Simulation summary

Compound  Symmetry  Method  Average distance from the Fe site to its 6 nearest neighbors [Å]
sodium iron sulfide (NaFe<sub>2</sub>S<sub>4</sub>)  P2/m  PBE  2.289